{"formula": "amorphous SiO₂ with a surface OH density of 4.1 nm⁻²", "case": "band of the C-C stretch of CH bonded to two C and Hf (the lower in wavenumber of 2 such; one mode per cell) at the reacting site after the step O-H* + O-Hf(C5H5)(NMe2)2* → (O)2Hf(C5H5)(NMe2)* + HNMe2 (earlier: HfCp(NMe2)3 binds at O-H and loses NMe2 as HNMe2), 1.5 nm² per periodic cell", "xc": "r2SCAN+rVV10", "remark": "such values missed their lab check in r2SCAN+rVV10; one small patch, and a learned potential made the glass; the product may have lower forms", "vibrational frequency in the harmonic approximation [cm⁻¹]": 1148, "harmonic freq. (deuterated, H → D) [cm⁻¹]": 1089}